Crystal	Space group	System	Functional	Result
Ir4Si5	P21/m	Sn substituting for Ir (next to 3 Ir and 7 Si), 1 in 16	HSE06	average DOS within approximately ±0.4 eV of the Fermi level 0.136 states/eV per atom
Hf3C2Sn	P6_3/mmc	bismuth-on-tin substitution (Bi_Sn), 1 in 6	PBEsol	average DOS within approximately ±0.4 eV of the Fermi level 0.257 states/eV per atom
Ca2MgAg3	P-3m1	-	PBEsol	average DOS within approximately ±0.4 eV of the Fermi level 0.514 states/eV per atom; VRH shear modulus G 13.63 GPa; E_Hill 37.40 GPa; elastic stiffness constant C11 71.88 GPa; elastic stiffness constant C12 42.06 GPa; elastic stiffness constant C13 32.12 GPa
Al2Zr3O	P4_132	-	PBEsol	average DOS within approximately ±0.4 eV of the Fermi level 0.509 states/eV per atom; VRH shear modulus G 90.06 GPa; E_Hill 223.9 GPa; elastic stiffness constant C11 265.9 GPa; elastic stiffness constant C12 84.82 GPa; elastic stiffness constant C44 89.75 GPa
Mg9Ca2Sr	R-3m	-	AM05	average DOS within approximately ±0.4 eV of the Fermi level 0.607 states/eV per atom
GaTi4Ge7	C2	-	PBEsol	average DOS within approximately ±0.4 eV of the Fermi level 0.290 states/eV per atom
CoAl2	P4/mmm	Sn substituting for Al, 1 in 16	mBEEF	average DOS within approximately ±0.4 eV of the Fermi level 0.443 states/eV per atom
FeRu2Nb	P4/mmm	-	PBEsol	average DOS within approximately ±0.4 eV of the Fermi level 0.854 states/eV per atom; spin polarization near the Fermi level -35.38 %; maximum local spin moment 3.105 μ_B
ZnCuAgY3Mg3	P-6	neutral copper antisite on the magnesium site (Cu_Mg), 27-atom cell	HSE06	average DOS within approximately ±0.4 eV of the Fermi level 0.673 states/eV per atom
GeSiC	P1	neutral hydrogen interstitial (H_i), 48-atom cell	LDA	average DOS within approximately ±0.4 eV of the Fermi level 0.111 states/eV per atom
AuB	Fmmm	-	LAK	average DOS within approximately ±0.4 eV of the Fermi level 0.243 states/eV per atom
RhRuTe4	P2_1/c	neutral tellurium monovacancy (V_Te) (next to 2 Rh, 1 Ru and 1 Te), 24-atom cell	TM	average DOS within approximately ±0.4 eV of the Fermi level 0.395 states/eV per atom
Rh2PbSnBa2Ge4	Amm2	-	PBEsol	average DOS within approximately ±0.4 eV of the Fermi level 0.418 states/eV per atom; VRH shear modulus G 37.62 GPa; E_Hill 97.68 GPa; highest Γ-point phonon frequency of the simulation cell 219.5 cm⁻¹; mixing enthalpy with respect to I4mm BaSnRhGe2 and I4mm BaPbRhGe2 -0.447 meV/atom; Hill-averaged Poisson ratio 0.298
BiNi2Sc5	I4/mcm	-	PBEsol	average DOS within approximately ±0.4 eV of the Fermi level 1.142 states/eV per atom
NiCu3O6	Cmmm	Mn substituting for Cu (site 1 of 2), 1 in 9	PBEsol	average DOS within approximately ±0.4 eV of the Fermi level 0.693 states/eV per atom; spin polarization near the Fermi level -0.86 %; total magnetic moment per cell 0.725 μ_B
Hf2V3Pt	R-3m	neutral Pt-on-V antisite, 24-atom cell	r2SCAN+rVV10+SOC	average DOS within approximately ±0.4 eV of the Fermi level 0.838 states/eV per atom